Crystal, Symmetry, Case, Functional, Result
ScZr₉In₂, "P4/mmm, #123", "Pb_In, on 1 of 4 sublattice sites", r²SCAN, unit cell dimension a 4.495 Å; lattice constant c 13.56 Å; average distance from the dopant site to its 12 nearest neighbors 3.187 Å; atomic volume change ΔΩ/Ω_0 0.396 %
Nb₃WV₂C₆, "Pm, #6", "Zr_Nb (site 3 of 3), on 1 of 6 sublattice sites", r²SCAN, unit cell dimension a 5.395 Å; lattice constant b 3.099 Å; lattice constant c 7.525 Å; average distance from the dopant site to its 6 nearest neighbors 2.271 Å; atomic volume change ΔΩ/Ω_0 1.266 %
La₄Ni₃O₈, "Fmmm, #69", "Cl_O (site 1 of 3), on 1 of 16 sublattice sites", r²SCAN, unit cell dimension a 5.691 Å; lattice constant b 5.690 Å; lattice constant c 26.35 Å; average distance from the dopant site to its 2 nearest neighbors 2.140 Å; atomic volume change ΔΩ/Ω_0 4.928 %
Ga₇P₄As₂Sb, "R3m, #160", -, r²SCAN, unit cell dimension a 3.965 Å; lattice constant c 68.14 Å
Rb5Hg19, I4/m, "Cd substituting for Hg (4-fold site), 1 in 19", r²SCAN, unit cell dimension a 11.78 Å; lattice constant c 10.93 Å; average distance from the dopant site to its 4 nearest neighbors 2.932 Å; atomic volume change ΔΩ/Ω_0 -0.419 %
BaAgSi, "P2₁3, #198", -, r²SCAN, unit cell dimension a 6.906 Å
Mg2AgGeTe4, I-42m, -, r²SCAN, unit cell dimension a 6.516 Å; lattice constant c 12.56 Å
PbAs₂Te₄, "Cm, #8", -, r2SCAN+rVV10, unit cell dimension a 7.254 Å; lattice constant b 4.186 Å; lattice constant c 14.02 Å; calculated density 6.872 g/cc; average nearest-neighbor distance 2.907 Å; average nearest-neighbor distance around Pb (CN = 3) 2.996 Å
Mn₂Pt₃Ni₅, "P4/mmm, #123", -, GGA-PBEsol, unit cell dimension a 2.685 Å; lattice constant c 17.11 Å
Pt₃Ag₂, "C2/m, #12", -, GGA-PBEsol, unit cell dimension a 4.785 Å; lattice constant b 2.762 Å; lattice constant c 11.82 Å; calculated density 17.19 g/cc; average nearest-neighbor distance 2.762 Å; average nearest-neighbor distance around Ag (CN = 12) 2.800 Å
Ga3AlP4, I212121, "In substituting for Al, 1 in 4", r²SCAN, unit cell dimension a 5.489 Å; lattice constant b 5.487 Å; lattice constant c 21.92 Å; average distance from the dopant site to its 4 nearest neighbors 2.504 Å; atomic volume change ΔΩ/Ω_0 1.437 %
CdZn₅O₆, "Pm, #6", "Mn_Zn (site 4 of 5), on 1 of 10 sublattice sites", r²SCAN, unit cell dimension a 5.672 Å; lattice constant b 3.275 Å; lattice constant c 8.115 Å; average distance from the dopant site to its 4 nearest neighbors 2.017 Å; atomic volume change ΔΩ/Ω_0 0.867 %
V₆Nb, "R3̄, #148", -, r²SCAN, unit cell dimension a 11.31 Å; lattice constant c 2.646 Å; calculated density 6.768 g/cc; average nearest-neighbor distance 2.529 Å; average nearest-neighbor distance around V (CN = 8) 2.619 Å
YCuAl, "P31m, #157", -, r²SCAN, unit cell dimension a 7.030 Å; lattice constant c 3.999 Å
chalcopyrite ZnSnAs₂, -, "Fe_Zn, on 1 of 8 sublattice sites", r²SCAN, unit cell dimension a 5.877 Å; lattice constant c 11.71 Å; average distance from the dopant site to its 4 nearest neighbors 2.434 Å; atomic volume change ΔΩ/Ω_0 -0.102 %
Au₃Ag₂In, "Pmmn, #59", -, r²SCAN, unit cell dimension a 4.852 Å; lattice constant b 8.673 Å; lattice constant c 5.143 Å; calculated density 14.14 g/cc; average nearest-neighbor distance 2.883 Å; minimum interatomic distance 2.880 Å